Compound & Space group & System & Functional & Remark & Formation energy relative to that of interstitial C next to a vacancy of Al, vacancy on the 2e Al site whose nearest neighbor is Au at 2.59 Å [eV] \\
\hline
AuAl & P21/m & C at a vacancy of Au near Au on Al's site, replacing one 2e Al atom whose nearest neighbor is Au at 2.59 Å, cell with β = 92° & GGA-PBEsol & not checked against measurements; may depend on the cell's size & -0.74 \\